First-principles data

Formula; Space group; System; Theory; Result
GeAsSe; Pnna; interstitial Si; r²SCAN+rVV10; "d_min(Si–Se), q = -1 2.15 angstrom; d_min(Si–Se), q = -2 2.16 angstrom"
rhombohedral Bi₂Se₃; No. 166; Si in an interstitial position; r²SCAN+rVV10; "d_min(Si–Se), q = +4 2.27 angstrom; d_min(Si–Se), q = +2 2.32 angstrom"